Within GGA-PBEsol, BaAg5Zn2 in Immm is found to have a Debye temperature derived from elastic moduli of 180.9 K. Within DD-r2SCANH, SrHfO3 in P4/mbm is found to have an optical absorption threshold at 10 per micron of 7.058 eV, a R at 589 nm of 10.51 %, a refractive index at 589 nm of 1.959, a k at 589 nm of 0.000, a refractive index at 193 nm of 2.371 and a k at 193 nm of 0.003. monoclinic Li$_{4}$Si$_{2}$TeSe$_{4}$S in Cm was studied in r²SCAN, where its mean atomic volume equals 23.6 Å^3/atom. Within GGA-PBEsol, the tetragonal ReCr$_{2}$O$_{6}$(100) surface in P4$_{2}$/mnm (film 6.7 angstroms in thickness) is found to have a work function Φ of 5.31 eV. rhombohedral Ta$_{3}$W$_{3}$Mo in R3m was studied in r²SCAN, where its E$_{f}$ equals -0.08 eV/atom. ZrP2O7 in Pnnm was studied in GGA-PBEsol, where its E$_{f}$ equals -2.70 eV/atom. A V$_\text{Y}^{×}$ center in tetragonal YZrN$_{2}$ in P4/mmm (vs. pure elements, 32 atoms/cell) was studied in HSE (remark: doubtful: it includes the strain energy of another functional's geometry), where its E$_{f}$ equals 4.71 eV. Within GGA-PBEsol, monoclinic In$_{3}$GaPSb$_{3}$ in Cm (remark: without LO-TO splitting) is found to have an ω$_{max}$(Γ) of 325 cm⁻¹. Within HISS, a sheet of Bi5SbS2Te7 in Cm (1 layer) is found to have an electron effective mass of 0.17 m0. Within r²SCAN, a V$_\text{Se}^{×}$ center in tetragonal ordered PbSe$_{0.5}$Te$_{0.5}$ in I4$_{1}$/amd (32-atom host supercell) is found to have a mean outward relaxation of the nearest neighbours around the defect of 0.012 Å and a maximum host-atom displacement of 0.133 Å. Substitutional vanadium on the Sn site in orthorhombic SrSnO$_{3}$ in Imma (1-in-6 replacement) was studied in DD-RSH-CAM (remark: doubtful), where its computed largest spacing between adjacent energy levels near the Fermi level equals 5.511 eV. As measured, undoped SrSnO3 (perovskite, Pnma) has an optical gap of 4.06 eV. Within GGA-PBEsol, the monoclinic Ca$_{2}$MgWO$_{6}$(010) surface in P2$_{1}$/c (film 11.1 angstroms in thickness) is found to have a computed minimum direct band gap of 2.266 eV. The (11-20) surface of SrPdSb in P-6m2 (4.5 Å film) was studied in HSE, where its work function Φ equals 4.30 eV. A neutral missing Pb atom (next to 3 Se and 3 Te) in Pb4SSeTe2 in R-3m (calculated in a cell of 32 atoms) was studied in r²SCAN, where its mean outward relaxation of the nearest neighbours around the defect equals 0.035 Å and its maximum host-atom displacement equals 0.262 Å. A La$_\text{i}^{×}$ center in tetragonal La$_{2}$Pt$_{3}$AuSi$_{4}$ in P-4m2 (vs. pure elements, 30 atoms/cell) was studied in vdW-DF3-opt1 (remark: doubtful: it includes the strain energy of another functional's geometry), where its E$_{f}$ equals 4.39 eV. A Ni$_\text{As}$ center in orthorhombic SrFe$_{2}$NAs in Cmcm (1-in-6 replacement) was studied in GGA-PBEsol (remark: doubtful), where its DOS within ~0.4 eV of E$_{F}$ equals 0.676 states/eV per atom, its electron spin polarization in an energy window around E$_{F}$ equals 1.40 %, its total spin moment per cell equals 2.067 μB and its highest spin moment of any atom equals 1.825 μB. An isolated sheet of orthorhombic Sn$_{3}$CuO$_{4}$ in Amm2 (1 ML) was studied in HSE, where its DOS within ~0.2 eV of E$_{F}$ equals 0.068 states/eV per atom. Within r²SCAN, SnGe2 in I-4m2 is found to have a lattice parameter a of 4.225 Å and a cell parameter along the c axis of 18.00 Å. tetragonal MnFe$_{3}$Si$_{8}$ in P4/mmm was studied in GGA-PBEsol, where its DOS within ~0.4 eV of E$_{F}$ equals 0.462 states/eV per atom, its electron spin polarization in an energy window around E$_{F}$ equals -6.28 % and its highest spin moment of any atom equals 0.264 μB. Within BEEF-vdW, orthorhombic Pt$_{6}$Cu$_{5}$As in Immm (remark: doubtful: it includes the strain energy of another functional's geometry) is found to have an E$_{f}$ of -0.15 eV/atom. Within PBEsol+U, a Hf$_\text{La}$ center in rhombohedral LiLa$_{2}$FeO$_{6}$ in R-3 (1-in-8 replacement) (remark: not the ground state) is found to have a total spin moment per cell of 13 μB and a highest spin moment of any atom of 3.288 μB. Within vdW-DF3-opt2, the tetragonal Mg$_{2}$AgAlS$_{4}$(100) surface in I-42m (film 14.2 angstroms in thickness) is found to have an ionisation energy of 6.39 eV. Within r²SCAN, an Y$_\text{Nb}$ center in ferroelectric LiNbO$_{3}$ (1-in-8 replacement) is found to have a ΔE$_{sub}$ of 3.78 eV. Within r²SCAN, a neutral La vacancy in CaLa2Cu4Si4 in Immm (33-atom cell) is found to have a mean outward relaxation of the nearest neighbours around the defect of -0.012 Å and a maximum host-atom displacement of 0.089 Å. The (001) surface of Rh5NiIn6 in P2/m (6.8 Å film) was studied in GGA-PBEsol, where its surface energy per unit area equals 1.25 J/m^2. tetragonal RbKCuAuCl$_{2}$Br$_{4}$ in I-4m2 was studied in GGA-PBEsol, where its formation energy referenced to the I4/mmm phases of Rb$_{2}$CuAuCl$_{2}$Br$_{4}$ and K$_{2}$CuAuCl$_{2}$Br$_{4}$ equals 0.216 meV/atom. Within TPSS, the orthorhombic SnGe$_{2}$Se$_{2}$Te(110) surface in Cmc2$_{1}$ (film 11.4 angstroms in thickness) is found to have a computed electronic band gap of 0.91 eV. Within AM05, B1 ZrN is found to have a DOS within ~0.4 eV of E$_{F}$ of 0.332 states/eV per atom. Within vdW-DF2, a Mg$_\text{Bi}$ center in monoclinic CaBi$_{2}$O$_{4}$ in C2/m (1-in-8 replacement) is found to have a total spin moment per cell of 0.999 μB and a highest spin moment of any atom of 0.146 μB. A Si$_\text{Ge}^{×}$ center (6-fold site) in monoclinic HfGe$_{3}$Si$_{2}$N$_{8}$ in C2/m (28-atom host supercell) was studied in HSE, where its computed largest spacing between adjacent energy levels near the Fermi level equals 2.265 eV and its computed gap between the highest occupied and lowest unoccupied levels equals 2.265 eV. Within r²SCAN, the (100) surface of UCuSb2 in P4/nmm (8.6 Å film) is found to have a net spin moment of 0.64 μB/atom. The (001) surface of Rh2In5 in C2/m (14.3 Å film) was studied in HSE (remark: doubtful: it includes the strain energy of another functional's geometry), where its surface energy per unit area equals 1.00 J/m^2.